Calculated properties

According to r2SCAN on HSE06 geometries, fluorine on the oxygen site neighboring gallium on the zirconium site in monoclinic zirconia (charge +1, spin 1/2, on the O site with 3 Zr at a mean 2.09 Å, about C1 symmetry, nucleus: Zr with 7 O at 2.03 to 2.30 Å, 2.3 Å from the atom with the most spin) (remark: a lower, rearranged state exists) has a quadrupole interaction constant eQV_zz/h for zirconium-91 of -27.6 MHz and a Voronoi atomic spin population ρ of -0.012 electrons. According to DD-PBE0 on HSE06 geometries, aluminum on the hafnium site neighboring fluorine on the oxygen site in ordered Hf0.5Zr0.5O2 (Pc, No. 7) (polar orthorhombic phase, Hf and Zr in alternate (001) planes, charge +1, spin 1/2, on the O site with 2 Hf and 1 Zr at a mean 2.11 Å, about C1 symmetry, nucleus: Zr with 7 O at 2.02 to 2.43 Å, 2.43 Å from the atom with the most spin) (remark: a lower, rearranged state exists) has a quadrupole interaction constant eQV_zz/h for zirconium-91 of -51.3 MHz and a Voronoi atomic spin population ρ of -0.008 electrons.